Simulation summary

Crystal	Symmetry	System	Theory	Remark	Result
hcp Mg	-	ε_biax = +2% in the (0001) plane	LDA	-	mean Fermi velocity ⟨v_F⟩ 10.27 10⁵ m/s
C₈H₈OSe₂	P-1	-	HSE06+D3	-	volume 11 Å^3/atom
O4 Sr2 W1	I4/mmm	+3% biaxial (100) strain at constant perpendicular cell length	r2SCAN	-	density of states N(E) averaged over approximately E_F ± 0.2 eV 0.334 states/eV per atom; strain energy E_s 23.79 meV per atom; average in-plane stress (σ_xx + σ_yy)/2 (tensile > 0) 8.564 GPa
Al3 N4 Sc1	R3m	-	HSE06	-	volume 11 Å^3/atom
S6 Sn1 Ta1 Ti1	P3m1	in the unit cell of TiSnTaSe₆	HSE06+D3(BJ)	-	density of states N(E) averaged over approximately E_F ± 0.2 eV 0.287 states/eV per atom
Co3 Cu1 Pt1	R3m	-	EAM (force field)	-	bulk modulus K 160 GPa
C₁₂H₁₂Br₂Cl₂CuN₂	P-1	-	HSE06+D3(BJ)	doubtful: the cells may be in different spin or electronic states, so their differences needn't come from the stated change	calculated bandgap 2.9 eV
montroydite (HgO)	Pnma	-	PET-OMat-S+D3(BJ) (machine-learned potential)	without LO-TO splitting	top zone-centre optical mode 559 1/cm